Simulation summary

We ran r²SCAN ΔSCF on an O atom (neighbours Ga at 1.82 Å (which has 4 O), In at 2.14 Å (4 O), In at 2.19 Å (6 O); 2.94 Å from the defect) at an O vacancy holding two H (charge 0; as two H on metals; the missing O was bonded to 2 In and 2 Zn; nearest metals In at 2.0 Å, Zn at 2.2 Å, In at 2.3 Å, Zn at 2.5 Å and Zn at 3.5 Å) in amorphous InGaZnO4 of low density (5.53 g/cm³) (remark: not checked against measurements; a learned potential made the glass) and found that its O 1s BE shift vs. mean O BE of the defect-free film is -0.36 eV.